Computed values

Task: estimate the LDA (VWN) result for AsCu3 (Pm-3m, cubic) (at 3 GPa) (remark: doubtful).
Answer: Fermi-surface average of v_F 9.492 10⁵ m/s

Task: estimate the r²SCAN+SOC result for In3Al2P2As3 (R3m).
Answer: volume per atom 25.1 Å^3/atom